First-principles data

Q: What does HSE06 on r²SCAN geometries give for an O atom (bonded to 1 In, 1 Ga and 1 Zn at 1.78 to 2.07 Å) in amorphous InGaZnO4 (a-InGaZnO4) (pristine, quenched model 1) (remark: such values missed their lab check; a learned potential made the glass)?
A: The nuclear quadrupole coupling constant C_Q of ¹⁷O is 5.25 MHz.

Task: estimate the LAK on r²SCAN geometries result for an O atom (bonded to 3 Ga; 3.10 Å from the defect) at an O vacancy (charge 0; the missing O was bonded to 3 Ga; nearest metals Ga at 1.5 Å, Ga at 1.7 Å, Ga at 2.2 Å, Ga at 3.3 Å and Ga at 3.5 Å) in amorphous Ga2O3 (a-Ga2O3) (remark: such values missed their lab check; a learned potential made the glass).
Answer: nuclear quadrupole coupling constant C_Q of ¹⁷O 5.35 MHz

Q: What does r2SCAN meta-GGA give for an O atom (bonded to 1 Ga and 3 Zn; 3.52 Å from the defect) at an O vacancy holding two H (charge 0; as two H on metals; the missing O was bonded to 1 In, 1 Ga and 1 Zn; nearest metals Zn at 1.5 Å, Ga at 2.0 Å, In at 2.2 Å, Ga at 2.8 Å and Zn at 3.7 Å) in amorphous In-Ga-Zn oxide (In:Ga:Zn = 2:1:1) (remark: such values missed their lab check; a learned potential made the glass)?
A: The nuclear quadrupole coupling constant C_Q of ¹⁷O is 3.64 MHz and the asymmetry η_Q of the quadrupole coupling tensor is 0.13.

Task: estimate the r2SCAN meta-GGA result for an O atom (of a hydroxyl; neighbours Ga at 2.03 Å (which has 5 O), Ga at 2.05 Å (5 O), Zn at 2.22 Å (5 O); H at 0.981 Å; 0.98 Å from the defect) at interstitial H (charge +1; as a hydroxyl; nearest metals Ga at 2.4 Å, Ga at 2.4 Å, Zn at 2.4 Å, Ga at 2.7 Å and Zn at 2.9 Å) in amorphous In-Ga-Zn oxide (In:Ga:Zn = 1:2:1) (remark: such values missed their lab check; a learned potential made the glass).
Answer: nuclear quadrupole coupling constant C_Q of ¹⁷O -5.18 MHz and asymmetry η_Q of the quadrupole coupling tensor 0.74

Q: What does r²SCAN with semicore states give for an O atom (bonded to 1 In and 2 Ga at 1.81 to 2.10 Å) in amorphous oxide with a metal composition of In:Ga:Zn = 1:4:1 (pristine, quenched model 1) (remark: such values missed their lab check; a learned potential made the glass)?
A: The nuclear quadrupole coupling constant C_Q of ¹⁷O is 5.64 MHz.

Task: estimate the r2SCAN meta-GGA result for an O atom (bonded to 2 In and 2 Ga at 1.82 to 2.62 Å) in amorphous In-Ga-O with In:Ga = 1:2 (pristine, quenched model 2) (remark: such values missed their lab check; a learned potential made the glass; the sign means little, as η is near 1).
Answer: nuclear quadrupole coupling constant C_Q of ¹⁷O -3.43 MHz and asymmetry η_Q of the quadrupole coupling tensor 0.95